DFT results

Task: estimate the r2SCAN+rVV10 result for N1 Nb2 Se2 (space group R-3m, #166).
Answer: interlayer sliding barrier 2.54 meV/Å^2 and interlayer sliding barrier (at the harder gap if there are two) 2.54 meV/Å^2

Task: estimate the r2SCAN result for Gd2 O7 Si2 (space group P41212, #92) (remark: the magnetic order is undecided).
Answer: magnetic moment 0.00 Bohr magnetons per atom

Q: What does the study of a defect (r2SCAN, against HSE06's band edges) give for a substitutional Al impurity at the Ti site (Al_Ti) in N4 O1 Ta2 Ti1 (space group Cmcm, #63)?
A: The ΔHf of the defect at EF = E_VBM + Eg/2 in its most favorable growth limit is 1.17 eV.

Task: estimate the r2SCAN result for Mn1 O6 Ti3 (space group R3, #146).
Answer: shear modulus 76 GPa and Young's modulus 203 GPa

Q: What does r2SCAN give for Ca1 F6 K4 (space group R-3c, #167)?
A: The formation energy is -3.26 eV per atom.

Task: estimate the r2SCAN result for Ca12 H4 O20 Si3 (space group P-4, #81).
Answer: magnetic moment 0.00 Bohr magnetons per atom

Task: estimate the r2SCAN, harmonic result for H2 O3 Sr4 (space group R-3m, #166).
Answer: lowest zone-center optical phonon frequency from r2SCAN (imaginary modes shown as negative) 69 1/cm, r2SCAN frequency of the highest-lying Γ phonon before the LO-TO correction 1071 1/cm, lowest r2SCAN phonon frequency at zone-boundary points q = G/2 (negative if imaginary) 32 1/cm, max. imag. phonon freq. (r2SCAN, listed as negative, 0 if none) 0 1/cm, highest frequency in the r²SCAN phonon dispersion 1120 1/cm and ⟨ωph⟩ (r2SCAN) 355 1/cm

Task: estimate the r2SCAN result for Cr2 La3 O12 Ru2 Sr1 (space group Pmc21, #26).
Answer: mass per unit volume 6.91 g/cm3, E_compound − E_competing phases 12 meV per atom, cohesive energy per atom 6.07 eV per atom and density of states at the Fermi level 0.14 per eV per atom

Task: estimate the the study of doping limits (r2SCAN, against HSE06's band edges) result for Cu1 In1 S1 Se1 (space group I212121, #24).
Answer: n-type doping limit below the conduction band minimum -0.23 eV, p-type dopability limit above the valence band edge -0.15 eV and min(n-type doping limit below CBM, p-type doping limit above VBM) -0.23 eV

Q: What does r2SCAN give for Al2 Be1 N4 Si1 (space group Pc, #7)?
A: The shear modulus is 151 GPa and the Young's modulus is 370 GPa.

Q: What does r2SCAN give for the (1 1 1) face of Mg1 O5 Te2 (space group Pbcn, #60)?
A: The surface energy σ is 0.45 J m-2.

Q: What does r2SCAN give for Ga6 Ge1 Mg1 P8 (space group I-42m, #121)?
A: The mass per unit volume is 3.83 g/cm3 and the cohesive energy per atom is 3.58 eV per atom.

Task: estimate the r2SCAN+rVV10 result for In4 Mg1 Te4 (space group P-3m1, #164).
Answer: magnetic moment 0.00 Bohr magnetons per atom

Task: estimate the r2SCAN result for B6 Dy5 Mo1 O18 (space group P-1, #2).
Answer: bulk modulus B0 155 GPa

Task: estimate the r2SCAN result for Sn2Ta2O7 (space group Fd-3m).
Answer: bulk modulus B0 166 GPa

Task: estimate the r2SCAN result for Cs1 F6 V1 (space group R-3, #148).
Answer: calculated band gap 3.72 eV

Task: estimate the r2SCAN result for CuGa5S8 (space group P-4).
Answer: bulk modulus B0 53 GPa

Q: What does r2SCAN give for AlRhO2 (space group R-3m)?
A: The shear modulus is 131 GPa and the Young's modulus is 329 GPa.

Task: estimate the r2SCAN result for Hf2Pd7Pt6 (space group P63/mcm).
Answer: formation energy -0.55 eV per atom

Task: estimate the a learned potential, on a structure that the potential relaxed and DFT didn't result for Bi4 Cs1 In1 Sn2 Ti9 (space group P-6m2, #187).
Answer: MLIP-relaxed volume (no DFT relaxation) 23.95 Å^3/atom, ΔEf with both energy and relaxation from an ML potential instead of DFT -0.283 eV per atom and MLIP energy above competing phases (MLIP-relaxed structure, no DFT relaxation) 62 meV per atom

Task: estimate the r2SCAN result for La2 O4 Rh1 (space group I4/mmm, #139).
Answer: formation energy -2.62 eV per atom

Q: What does r2SCAN give for the (2 1 0) face of Ba2 Ga1 Nb1 O6 (space group Fm-3m, #225)?
A: The surface energy σ is 1.15 J m-2.

Q: What does r2SCAN+rVV10 give for the (1 0 -1) face of Br5 S3 Sb3 Sr1 (space group P1, #1)?
A: The surface energy σ is 0.22 J m-2.

Q: What does r2SCAN give for a H interstitial defect (H_i) in B19 WIr?
A: The single-atom hydrogen binding energy in the host is -0.26 eV, the volume change on inserting one H atom is 1.8 Å³ and the change in total cell magnetisation on addition of one hydrogen atom is 0.00 μB.

Q: What does HSE06+D3 give for Cd7 Cl12 F6 Pb1 (space group P312, #149)?
A: The calculated band gap is 3.14 eV.

Q: What does r2SCAN give for the (1 0 1) face of Mo3 O12 Sb2 (space group Pbcn, #60)?
A: The surface energy σ is 0.23 J m-2.

Task: estimate the r2SCAN result for Rh2 Te3 (space group R-3c, #167).
Answer: formation energy -0.43 eV per atom

Q: What does r2SCAN give for the (30-31) surface of Ni3Ga2Al (space group P-6m2) (no spin)?
A: The surface energy σ is 1.84 J m-2.

Q: What does r2SCAN+rVV10 give for In8As7P (space group F-43m)?
A: The bulk modulus B0 is 61 GPa.

Q: What does HSEsol give for Cd1 Cu4 Mg3 P4 (space group Pm, #6)?
A: The calculated direct band gap is 1.01 eV, the calculated band gap in the presence of spin-orbit coupling is 0.13 eV, the mass per unit volume is 5.26 g/cm3 and the E_compound − E_competing phases is 24 meV per atom.

Q: What does r2SCAN give for Au1 Ge6 P6 (space group C2/m, #12)?
A: The magnetic moment is 0.00 Bohr magnetons per atom.

Task: estimate the r2SCAN result for O55 W18 (space group P-1, #2).
Answer: magnetic moment 0.00 Bohr magnetons per atom